Calculated properties

- InGa<sub>3</sub>PSb<sub>3</sub> in P3m1, trigonal: r²SCAN lattice constant a 4.279 Å, lattice constant c 14.20 Å, density 5.310 g/cm³, mean distance to the nearest neighbour 2.577 Å
- Ni<sub>2</sub>As<sub>2</sub>O<sub>7</sub> in C2/m, monoclinic, at 15 GPa: HSE lattice constant a 6.193 Å, lattice constant b 8.178 Å, lattice constant c 4.660 Å, density 5.423 g/cm³, mean distance to the nearest neighbour 1.721 Å, mean distance from the Ni site to its 6 nearest neighbours 2.022 Å